crystal	space group	theory	highest spin magnetic moment among all atomic sites [μ_B]
TlNi3F7	Imma	r2SCAN	1.770
V5Co4As4	I4/m	PBE	0.930